Calculated properties

a 5-atom Ti cluster on a free monolayer of MoS2, with one top S in 16 missing, lowest heaped or upright form / r2SCAN+rVV10 / shortest Ti-Ti distance within the cluster: 2.42 Å / shortest distance to a surface S atom: 2.26 Å / net Bader charge on the cluster: 2.95 e / net Hirshfeld spin moment on the cluster: 5.5 μB / adhesion energy against the free cluster frozen in this shape (positive if bound): 9.05 eV
cod adsorbed on Si-terminated PtSi(011) (axes b < a < c), cod: 1,5-cyclooctadiene / detailed balance with unit sticking on RPBE//rev-vdW-DF2 (remark: the same calculation in rev-vdW-DF2 missed its lab check on binding energies) / log10 of the desorption rate constant in s⁻¹ (200 °C): 8.3 / log10 of the desorption rate constant in s⁻¹ (300 °C): 10.0 / log10 of the desorption rate constant in s⁻¹ (400 °C): 11.2
alpha-cristobalite SiO$_{2}$ (101) surface, single silanol coverage 4.9 /nm², reaction O-H* + SiMe3Cl → O-SiMe2Cl* + CH4 (first ligand exchange), 1.63 nm² supercell / r2SCAN+rVV10 (remark: not checked against measurements) / adsorption energy before reaction (negative if bound): -0.54 eV / reaction energy (from the separated reactants to the separated products, at the best site found): -1.64 eV
tungstenite (WS$_{2}$) (P6$_{3}$/mmc, #194), W-site Cd / HSE06 / highest stable charge: 0.00 e / lowest stable charge: -2 e
polar o-phase (Pca21) HfO$_{2}$ (101) film with 8 layers of metal ions and vacuum on both sides, bulk P along [001], HF surface density of 3 per 36 Å² on each of the two faces / r2SCAN+rVV10 (remark: not checked against measurements; it may have no barrier to the lower form; only metastable) / mean bond length of F bound to 1 cation (at the polarization's negative face): 2.02 Å / mean Bader charge of F bound to 1 cation (at the polarization's negative face): -0.74 e / mean bond length of FH bound to 1 cation (at the polarization's negative face): 2.2 Å / mean Bader charge of FH bound to 1 cation (at the polarization's negative face): -0.01 e / mean bond length of O bound to 3 cations (at the polarization's negative face): 2.10 Å / mean Bader charge of O bound to 3 cations (at the polarization's negative face): -1.31 e
HfZrO4 (Pc), Cu on Hf's site, polar orthorhombic phase, Hf and Zr in alternate (001) planes, charge 0, spin 3/2, about C1 symmetry, nucleus: Zr with 7 O at 2.03 to 2.29 Å, 3.62 Å from the atom with the most spin / HSE06 (remark: hardly checked against measurements for such a metal; a lower, rearranged state exists; the isotropic part lacks core polarization) / axial ⁹¹Zr hyperfine coupling b (A∥ = a + 2b): -0.84 MHz
hydroxylated wurtzite ZnO(0001), with 5.6 bridging OH per nm², Cl atom (in AlCl2; bonded to Al) of the adsorbed product of the step O-H* + AlCl3 → O-AlCl2* + HCl, coverage 0.92 per nm² / r2SCAN ΔSCF on r2SCAN+rVV10 geometries (remark: not checked against measurements; the slab has an unscreened polarization field; the product may have lower forms) / core-level Cl 2p3/2 binding-energy shift (relative to Cl bonded to Al in gaseous AlCl3): -3.98 eV / initial-state part of the Cl 2p3/2 shift (relative to Cl bonded to Al in gaseous AlCl3): -2.96 eV / final-state (screening) part of the Cl 2p3/2 shift (relative to Cl bonded to Al in gaseous AlCl3): -1.02 eV
GaN, Ga-site Zn, charge 0, spin 1/2, about Cs symmetry, nucleus: Ga with 4 N at 1.93 to 1.96 Å, 4.62 Å from the atom with the most spin, mean of 2 alike / r2SCAN on HSE06 geometries / quadrupole coupling eQVzz/h of ⁶⁹Ga: -7.85 MHz / net spin on the atom (in its Voronoi cell): 0.000 electrons
SiIOCH(CH$_{2}$N(CH$_{3}$)$_{2}$)(CH$_{3}$)* → SiOCH(CH$_{2}$N(CH$_{3}$)$_{2}$)(CH$_{3}$)* + I* on the Ni/Si-terminated NiSi(111) surface / optB88-vdW//rev-vdW-DF2 (remark: not checked against measurements) / reaction energy (each species adsorbed separately): -0.99 eV
Ca interstitial in a-Al$_{2}$O$_{3}$, charge q = +2, E$_{F}$ − E$_{VBM}$ = E$_{g}$/2, mean of the per-cell minimum-energy sites / PBEsol on r2SCAN geometries (remark: not checked against measurements; a learned potential made the glass; the glass settled further in some cells) / solution energy (against bulk Ca): -3.26 eV / solution energy (against a free Ca atom): -5.37 eV
amorphous 4:2:3 indium-gallium-zinc oxide, H atom (neighbours Zn at 1.82 Å (which has 3 O), Zn at 1.82 Å (3 O), In at 2.13 Å (4 O); nearest O at 2.67 and 2.81 Å) at an O vacancy holding one H (charge +1; as H on metal; the missing O was bonded to 2 In and 2 Zn; nearest metals Zn at 1.8 Å, Zn at 1.9 Å, In at 2.0 Å, In at 2.6 Å and In at 3.7 Å) / HSE06 on r2SCAN geometries (remark: such values missed their lab check, which had only other elements; a learned potential made the glass) / quadrupole coupling C_Q of ²H: -0.036 MHz / field-gradient asymmetry η: 0.33
gaseous RhF(CO)3, name: tricarbonylfluororhodium / PBE0-D3(BJ)//ωB97X-D3(BJ) (remark: not checked against measurements) / vertical ionization energy: 9.25 eV / adiabatic ionization energy: 9.08 eV / vertical electron affinity: 1.10 eV / adiabatic electron affinity: 1.41 eV / anion vertical detachment energy: 2.14 eV